First-principles data

Q: What does r²SCAN give for Cu replacing Al at the coincidence heterointerface of Al3Sc(111) and the N-terminated (111) face of TiN (most favorable segregation site, 1 solute per 0.87 nm², supercell with 1:4 surface cells, rotation angle 0°, in-plane strains in TiN of -3.4% and -3.4%) (remark: an idealized interface, with no sites tried inside the TiN)?
A: The distance between the copper solute and its closest scandium neighbor is 2.79 Å, the distance between the copper solute and its closest aluminum neighbor is 2.80 Å, the distance between the copper solute and its closest nitrogen neighbor is 3.81 Å, the net atomic charge of the Cu solute (Bader) is -1.04 e and the volume of the Voronoi polyhedron around the Cu solute is 16.7 Å^3.